Calculated properties

| formula | system | functional | remark | result |
|---|---|---|---|---|
| H-terminated Si0.5Ge0.5(100)-(2×1) with one H per dimer atom | reaction Si-H* + GaMe3 → Si-GaMe2* + CH4 (ligand exchange on a hydrogen-ended surface), 1.22 nm² surface cell | r2SCAN+rVV10 | one random arrangement of the alloy | zero-point vibrational contribution to the activation energy out of the adsorbed precursor state -0.02 eV; zero-point energy correction to the transition-state energy relative to the separated reactants 0.02 eV; ΔZPE_ads before reaction 0.04 eV; change in zero-point energy from the separated reactants to the separated products 0.09 eV |
| Si(100)-(2×1), with one Cl on each dimer atom | etch step (*O)(*Si)(*SiCl)SiCl + HCl(g) → (*Si)(*SiCl)SiCl2···*OH (HCl adding across the Si-O back bond; O inserted in one of its back bonds), 1.18 nm² cell | r2SCAN+rVV10 | - | barrier ZPE correction (referenced to the adsorbed initial state) 0.08 eV; ZPE correction to the transition-state energy relative to the separated reactants 0.10 eV; ZPE correction to E_ads (before reaction) 0.02 eV; change in zero-point energy from the separated reactants to the product 0.13 eV |
| SiO2 (amorphous, F coverage 4.1 nm⁻²) | etch step (*O)SiF3 + CH3F(g) → *OCH3 + SiF4(g) (CH3F breaking the last Si-O back bond; once the site has reacted with 1 HF), initial d(Si-F) = 1.56, 1.57, 1.57 Å and d(Si-O) = 1.61 Å at the reacting Si, 1.61 Å bond broken, cell area 1.45 nm² | r2SCAN+rVV10 | one patch of a glass that a learned potential made; one site of one small amorphous model; the surface is metastable, as it has a lower form | barrier ZPE correction (referenced to the adsorbed initial state) -0.04 eV; ZPE correction to the transition-state energy relative to the separated reactants -0.01 eV; ZPE correction to E_ads (before reaction) 0.03 eV; ZPE(separated products) − ZPE(separated reactants) 0.03 eV |